Computed values

HfO2 [Pca21], F on O's site next to Zr on Hf's site, charge 0, spin 1/2, on the O site with 3 Hf at a mean 2.10 Å, about C1 symmetry, nucleus: F with 1 Zr at 2.21 Å, 2 Hf at 2.24 to 2.26 Å and 1 O at 2.45 Å, part of the defect, 2.21 Å from the atom with the most spin / HSE06 (remark: the electron may be partly the host's own) / net spin on the atom (in its Voronoi cell): 0.020 electrons / net p spin on the atom (in its PAW sphere): 0.001 electrons